With r2SCAN+rVV10, we obtain for C₁₇H₁₉IrOS in P1̄ an electron density-of-states effective mass of 12 m_e, a N_c at 300 K of 1e+21 cm^-3, an energy of the next conduction band above the lowest one of 0.04 eV, a valence-band hole effective mass of 17 m_e, a hole density-of-states effective mass of 8.1 m_e and an effective valence band density of states (300 K) of 5.8e+20 cm^-3. Calculations on Zr₂MoIr in P4/mmm with DFT (r2SCAN) yield a real part of the relative permittivity at 633 nm of 3.8 and an ε_2 at 633 nm of 23. With DFT (r2SCAN), we obtain for V₆SiC₃ in P2₁/m a ΔH_f of -0.55 eV per atom. Calculations on Hf₂Co₃Pt₃ in Pmmm with DFT (r2SCAN) yield an abs(m_spin) on Hf (SOC) of 0.20 μ_B and a total spin magnetic moment with spin-orbit coupling of 2.79 μB per formula unit. Calculations on Y₂InN in R3̄m with DFT (r2SCAN) yield a reflectance at 450 nm of 39 %, a reflectance at 550 nm of 46 %, a reflectance at 633 nm of 50 % and a reflectance at 650 nm of 49 %. Calculations on AgSe₆Cl₂ in P1̄ with hybrid DFT (HSE06) yield a largest absolute integrated magnetization in any Ag atomic sphere of 0.27 μ_B, a largest absolute integrated magnetization in any Se atomic sphere of 0.11 μ_B and a largest absolute integrated magnetization in any Cl atomic sphere of 0.10 μ_B. Calculations on Cs₃PrEr₂Te₆ in C2/m with r2SCAN+rVV10 yield an electron density-of-states effective mass of 1.2 m_e, a N_c at 300 K of 3.4e+19 cm^-3, an energy of the next conduction band above the lowest one of 0.27 eV, a valence-band hole effective mass of 0.54 m_e, a hole density-of-states effective mass of 1.1 m_e and an effective valence band density of states (300 K) of 2.7e+19 cm^-3. With DFT (r2SCAN), we obtain for AgMg₄(AsO₄)₃ in I4̄2d a shortest As–O distance of 1.69 Å, a shortest Mg–O distance of 2.03 Å and a shortest Ag–O distance of 2.38 Å.